reaction Zr(N(CH3)2)(Cp)* → Zr(Cp)* + N(CH3)2* on Si-terminated ZrSi2(021) (axes c < a < b) by rev-vdW-DF2 => Zr-N separation at the saddle point for the dissociating bond 2.88 angstrom, ν_imag of the transition state (magnitude, slab frozen) 45 1/cm, net Bader charge on the adsorbate in the activated complex 0.28 e, ZPE difference between transition state and initial state -0.01 eV